{"formula": "the gas-phase dissociative ionization e⁻ + W(CO)5(py) → W(CO)4(py) + CO⁺ + 2 e⁻", "case": "py: pyridine", "xc": "ωB97M-V//ωB97X-D3(BJ)", "remark": "not checked against measurements", "thermochemical threshold energy at 0 K [eV]": 15.92}
{"formula": "3C-SiC", "sg": "F-43m", "case": "interstitial Si, 3C polytype, charge +2, spin 1, about C3v symmetry, nucleus: Si with 4 C at 1.82 to 2.01 Å and 1 Si at 2.38 Å, 2.38 Å from the atom with the most spin, mean of 3 alike", "xc": "hybrid DFT (HSE06)", "remark": "the ground state is unsure; the cell is far too small for this state; the isotropic part lacks core polarization", "principal ²⁹Si hyperfine value (smallest in size) [MHz]": -1.31, "principal ²⁹Si hyperfine value (middle in size) [MHz]": -1.94, "principal ²⁹Si hyperfine value (largest in size) [MHz]": -3.64}